With HSE06 on r²SCAN geometries, we obtain for an O atom (bonded to 3 Ga; 3.95 Å from the defect) at an O vacancy holding one H (charge +1; as H on metal; the missing O was bonded to 3 Ga; nearest metals Ga at 1.9 Å, Ga at 2.1 Å, Ga at 2.1 Å, Ga at 3.0 Å and Ga at 3.2 Å) in a-Ga$_2$O$_3$ (remark: such values missed their lab check; a learned potential made the glass) a ¹⁷O NMR quadrupolar coupling parameter C_Q of 4.59 MHz.